We ran r2SCAN+U on CaUF6 (Fm-3m) and found that its magnetization is 0.13 T. We ran DFT-r2SCAN on Mn6Ge5 (C2/m, #12) and found that its magnetization is 0.11 T and its spin polarization at EF is 8 %. We ran r2SCAN+U on ordered Sr0.8Ca0.2FeO3 (P4/m, #83) and found that its magnetization is 0.83 T and its spin polarization at EF is 99 %. We ran DFT-r2SCAN on Fr2KAmF6 (Fm-3m, #225) and found that its magnetization is 0.31 T. When La6Ga2Bi (Immm) is calculated with DFT-r2SCAN, the magnetization is 0.12 T and the spin polarization at EF is 34 %. When Pd13Pt3 (Amm2, #38) is calculated with DFT-r2SCAN, the magnetization is 0.32 T and the spin polarization at EF is -50 %. When Sr2Ca7 (P-62m, #189) is calculated with DFT-r2SCAN, the magnetization is 0.023 T and the spin polarization at EF is -20 %. We ran r2SCAN+rVV10 on SrPuCl6 (R-3) and found that its magnetization is 0.20 T. When Tl2VF6 (C2/m) is calculated with r2SCAN+U, the magnetization is 0.081 T. In experiments on Na5Fe3F14 (chiolite type), the saturation moment per atom is 0.226 μB. We ran r2SCAN+U on Na5Fe3F14 (P4/mnc) and found that its magnetization is 0.21 T. We ran r2SCAN+U on Ba2FeIrO6 (P-3m1, #164) and found that its magnetization is 0.068 T and its spin polarization at EF is 22 %. When AgRhIO6 (P-31c, #163) is calculated with DFT-r2SCAN, the magnetization is 0.10 T and the spin polarization at EF is -66 %. We ran DFT-r2SCAN on CrNi12Si3 (P4/mmm) and found that its magnetization is 0.13 T and its spin polarization at EF is 39 %. We ran r2SCAN+U on RbCeIn2Br6 (R3, #146) and found that its magnetization is 0.028 T. We ran DFT-r2SCAN on La5Rh2Ag (I4/mcm, #140) and found that its magnetization is 0.055 T and its spin polarization at EF is 8 %. When κ-Co3AlC (Pm-3m) is calculated with DFT-r2SCAN, the magnetization is 0.65 T and the spin polarization at EF is -5 %.